Calculated properties

[PBEsol+DMFT] PdAg (Pmmn, no. 59), using the AuAg cell parameters: calculated band gap = 0.0 eV
[PET-OMAD-S+D3(BJ) (machine-learned potential)] Ag2HfCl6 (P-31m): elastic constant C44 = 4.24 GPa, Hill-averaged Poisson ratio = 0.362
[PBEsol+DMFT] VMoN (P31m): largest local d moment surviving at long times in the paramagnet = 0.251 μ_B, maximum equal-time d-shell moment = 1.813 μ_B, QP mass enhancement = 1.260
[MACE-MPA-0+D3(BJ) (machine-learned potential)] GaSb (P42/mnm, no. 136): V/N = 31 Å^3/atom